DFT results

Q: What does PET-OMat-S (machine-learned potential) give for BrClH2O2PbSr in Cm (+3% uniaxial strain along [100])?
A: The cell volume per atom is 19.9 Å³/atom.